Calculated properties

A surface Al atom (bonded to 6 Ni and 2 Al, and to Cl of the adsorbate; 0.2 Å above the adsorbate-free surface's top heavy atom; one of 4 alike) beside intact adsorbed MoCl5 on clean (110) surface of NiAl (coverage 1.08 × 10¹⁴ cm⁻²) was studied in r²SCAN+rVV10 (remark: may be in another magnetic state), where its shortest Al–Ni bond equals 2.50 Å, its largest bonded Al–Ni distance equals 2.66 Å, its length of the shortest aluminum–aluminum bond equals 2.86 Å, its longest Al–Al bond equals 2.91 Å and its Al–Cl bond length to the adsorbate equals 2.30 Å.